Compound	Symmetry	Case	Functional	Remark	Result
reaction Ru(Me-amd)2(CO)2* → Ru(Me-amd)2(CO)* + CO* on Al-terminated RuAl(100) precovered with 4.3 C2H5 per nm²	-	1.61 nm² cell, Me-amd: N,N'-dimethylacetamidinate	rev-vdW-DF2	-	transition-state Ru–C bond length for the bond being broken 2.54 Å; imaginary frequency of the transition state (magnitude, rigid slab) 102 cm⁻¹; net adsorbate charge at the transition state from Bader analysis -2.76 e; ΔE_ZPE‡ for the forward reaction 0.02 eV
cubic Cu	Fm-3m, cubic	brittle cleavage along a (100) sheet of Al solutes occupying Cu lattice sites, Γ_Al = 3.92 nm⁻² (1 per 4 primitive 2D cells), cell charge q = 0, cleaved between atomic planes spaced by 1.79 Å	RPBE on rescaled r²SCAN geometries	the same calculation in r2SCAN missed its lab check	E_seg per Al atom (bulk → relaxed cleavage surface, negative values weaken cohesion) 0.05 eV; relative shift of the relaxed separation work from the pure-crystal value 1.1 %
amorphous In-Zn oxide (In:Zn = 5:1)	-	In atom (bonded to 6 O; 3.86 Å from the defect) at interstitial H (charge -1; as a hydroxyl; nearest metals Zn at 2.5 Å, Zn at 2.6 Å, In at 2.7 Å, In at 2.7 Å and In at 2.8 Å)	LAK on r²SCAN geometries	such values missed their lab check, which had only other elements; a learned potential made the glass; it may ionize in a larger cell; metals trap two of the electrons, and in HSE06 such forms are almost never as stable as charge +1	¹¹⁵In NMR quadrupolar coupling parameter C_Q 134 MHz
CH3–Si(111) with 100% coverage of the atop sites	-	surface Si atom (bonded to 3 Si, and to F of the adsorbate; 2.0 Å below the adsorbate-free surface's top heavy atom) beside reacted XeF2 (split into Xe (with no bond to the surface), CH3F (with CH3 from the slab, with no bond to the surface) and F (on Si)), coverage = 0.87/nm2	PBEsol ΔSCF on r²SCAN+rVV10 geometries	its lab check passed, but had no case like this; other products may be lower	Si 2p3/2 binding energy (referenced to the vacuum level of the adsorbate-free surface, calibrated to one measured line) 104.25 eV; binding energy offset of the silicon 2p3/2 photoemission peak from the substrate's own peak 1.05 eV